Computed values

HSE06 ΔSCF on r2SCAN+rVV10 geometries predicts that a B atom (in BCl2H5HfN3; bonded to 2 N and 2 Cl) of the adsorbed product of the step Hf-N-H* + BCl3 → Hf-N-BCl2* + HCl (earlier: HfCl4 binds at N-H and loses Cl as HCl, then NH3 replaces the grafted group's Cl with NH2, releasing HCl (three times)) on Si₃N₄(0001) (β phase, NH₂: 6.0 nm⁻², NH: 6.0 nm⁻²) (adsorbate coverage of 0.67 per nm²) (remark: not checked against measurements; the product may have lower forms) has a core-level B 1s binding-energy shift (relative to B bonded to 3 Cl in gaseous BCl3) of -5.14 eV.